Computed values

| Crystal | Symmetry | Case | Theory | Remark | Formation energy with Fermi level in mid gap [eV] |
|---|---|---|---|---|---|
| monoclinic Tb$_{3}$ONSe$_{2}$ | #12 | Zr substituting for Tb, site 4i at 0.39 0 0.06, in the growth that favours it most | r2SCAN with HSE06 band edges | further charges may be stable | 0.14 |
| tetragonal NaI$_{3}$O$_{8}$ | #81 | Cl substituting for O, site 4h at 0.27 0.43 0.79, in equilibrium with the phases into which the crystal would decompose | r2SCAN with HSE06 band edges | - | 1.96 |
| kesterite-type CZTSe | - | Fe substituting for Sn, in the growth that favours it most | r2SCAN with HSE06 band edges | further charges may be stable | 0.66 |
| collinsite (Ca$_{2}$Mg(PO$_{4}$)$_{2}$·2H$_{2}$O) | - | Li substituting for Ca, in the growth that favours it most | r2SCAN with HSE06 band edges | further charges may be stable | -0.50 |